compound & symmetry & system & method & smallest direct quasiparticle gap from G0W0 on top of r2SCAN [eV] & E$_g$,dir − E$_g$ (G0W0 on r2SCAN) [eV] \\
\hline
AgRhS$_2$ & P2$_1$/m & start: r²SCAN & G0W0@r2SCAN & 1.62 & 0.29 \\